trigonal Hf<sub>2</sub>Zr<sub>4</sub>CN<sub>5</sub> (P3m1, No. 156), neutral Zr vacancy defect (site 4 of 4), 36-atom supercell, elemental reference states by PBE (remark: doubtful: it includes the strain energy of another functional's geometry) => defect formation energy 3.0 eV
trigonal WMo<sub>3</sub>Se<sub>6</sub>Te<sub>2</sub> (P3m1, No. 156), neutral Te vacancy defect (site 2 of 2), 36-atom supercell, elemental reference states by PBE (remark: doubtful: it includes the strain energy of another functional's geometry) => defect formation energy 1.5 eV
Si2CGe (P3m1), neutral Ge vacancy, 36-atom cell, from the pure elements by PBE (remark: doubtful: it includes the strain energy of another functional's geometry) => defect formation energy -2.0 eV
SrAl4 (I4/mmm), neutral Sr vacancy, 45-atom cell, Al-rich by PET-OMat-S (machine-learned potential) => defect formation energy 1.4 eV
GeSb<sub>2</sub>SeTe<sub>3</sub>, neutral Ge vacancy defect in a sheet, 28-atom supercell, elemental reference states by PBEsol (remark: doubtful: it includes the strain energy of another functional's geometry) => defect formation energy 1.5 eV
hexagonal strontium aluminum gallium nitride Sr<sub>6</sub>AlGaN<sub>6</sub> (P-6, No. 174), neutral H at an interstitial site, 28-atom supercell, elemental reference states by PBE => defect formation energy 0.0 eV
ZrNBr (Pmmn), neutral Br vacancy, 24-atom cell, from the pure elements by LDA (remark: doubtful: it includes the strain energy of another functional's geometry) => defect formation energy 4.1 eV
hexagonal molybdenum nitride MoN (P6<sub>3</sub>/mmc, No. 194), neutral Mo vacancy defect (site 2 of 2), supercell of 32 atoms, under molybdenum-rich conditions by SevenNet-0 (machine-learned potential) => defect formation energy 1.0 eV
trigonal ordered TiS<sub>1.5</sub>Se<sub>0.5</sub> (P3m1, No. 156), neutral S antisite on the Se site, 24-atom supercell, elemental reference states by LDA => defect formation energy -0.5 eV
cubic ordered Sn<sub>0.125</sub>Si<sub>0.375</sub>Ge<sub>0.5</sub> (P-43m, No. 215), neutral Si antisite on the Ge site, 32-atom supercell, elemental reference states by optB88-vdW (remark: doubtful: it includes the strain energy of another functional's geometry) => defect formation energy 0.0 eV
Na2S (Pnma), neutral Na vacancy (4-fold site), 24-atom cell, S-rich by PBE+D3 (remark: doubtful: it includes the strain energy of another functional's geometry) => defect formation energy 1.0 eV
rhombohedral yttrium scandium indium nitride YSc<sub>5</sub>In<sub>2</sub>N<sub>8</sub> (R3m, No. 160), neutral Sc antisite on the In site (site 2 of 2), 48-atom supercell, elemental reference states by PBE => defect formation energy -4.4 eV
calcite (CaCO<sub>3</sub>), neutral Ca vacancy defect, 40-atom supercell, elemental reference states by LDA (remark: doubtful: it includes the strain energy of another functional's geometry) => defect formation energy 10.5 eV
rhombohedral gallium phosphide GaP (R-3m, No. 166), neutral P vacancy defect, +0.75% biaxial (0001) strain, 28-atom supercell, Ga-rich conditions by PBEsol => defect formation energy 2.1 eV
cubic intermetallic BaAl<sub>2</sub> (Fd-3m, No. 227), neutral Al vacancy defect, supercell of 24 atoms, under aluminum-rich conditions by r2SCAN => defect formation energy 0.9 eV
Zr2N2S (P63/mmc), neutral N-on-S antisite, 30-atom cell, from the pure elements by MACE-MPA-0 (machine-learned potential) => defect formation energy 2.7 eV
cristobalite-type BPO<sub>4</sub> (I-4, No. 82), neutral P vacancy defect, 30-atom supercell, elemental reference states by vdW-DF-cx (remark: doubtful: it includes the strain energy of another functional's geometry) => defect formation energy 15.3 eV
tetragonal Ti<sub>2</sub>CN (P4/mmm, No. 123), neutral Ti vacancy defect (next to 4 C and 2 N), 32-atom supercell, elemental reference states by PBE => defect formation energy 6.3 eV
calcite-type ZnCO<sub>3</sub>, neutral native C interstitial, 40-atom supercell, elemental reference states by MACE-MPA-0+D3(BJ) (machine-learned potential) => defect formation energy 4.4 eV
SnGeSi2O8 (C2), neutral O vacancy (site 2 of 4), 24-atom cell, from the pure elements by PBEsol+D3 (remark: doubtful: it includes the strain energy of another functional's geometry) => defect formation energy 3.8 eV
antifluorite Na<sub>2</sub>Te, neutral Li at an interstitial site, supercell of 24 atoms, under tellurium-rich conditions by PBE+D3 (remark: doubtful: it includes the strain energy of another functional's geometry) => defect formation energy 0.8 eV
WNbS3Te (P3m1), neutral W vacancy, 24-atom cell, from the pure elements by LDA (remark: doubtful: it includes the strain energy of another functional's geometry) => defect formation energy 6.2 eV
tetragonal ordered Ge<sub>0.5</sub>Si<sub>0.5</sub>O<sub>2</sub> (P-42<sub>1</sub>m, No. 113), neutral Si vacancy defect, 24-atom supercell, elemental reference states by PBE => defect formation energy 13.7 eV
tetragonal ordered Ge<sub>0.5</sub>Si<sub>2.5</sub>N<sub>4</sub> (I-4, No. 82), neutral N vacancy defect (next to 1 Ge and 2 Si), 28-atom supercell, elemental reference states by r2SCAN (remark: doubtful) => defect formation energy 4.6 eV